Computed values

amorphous HfO2 with 6.7 OH per nm², reaction [C6H6N]* + Hf(MeCp)2Me2 → Me* + [C6H6N]Hf(MeCp)2Me (Hf(MeCp)2Me2 = dimethylbis(methylcyclopentadienyl)hafnium) at a full inhibitor layer of aniline (bound by aniline + OH* → C6H6N* + H2O; 4.2 per nm²), 1.19 nm² cell by HSE06-D3(BJ)//r2SCAN+rVV10 (remark: not checked against measurements; a higher saddle may lie on the way; from a constrained structure, not a true saddle; one patch of a glass that a learned potential made) -> E_TS − E(separated reactants) 1.49 eV
neutral Al atom interacting with a neutral Mo atom in vacuum, lowest state found, impact parameter b = 0, vs. E_cm by scalar-relativistic MP2 (remark: not checked against measurements) -> distance of closest approach r_0 at E = 1 eV 1.987 Å, distance of closest approach r_0 at E = 3 eV 1.798 Å, distance of closest approach r_0 at E = 10 eV 1.524 Å, distance of closest approach r_0 at E = 30 eV 1.282 Å, distance of closest approach r_0 at E = 100 eV 1.006 Å, distance of closest approach r_0 at E = 300 eV 0.744 Å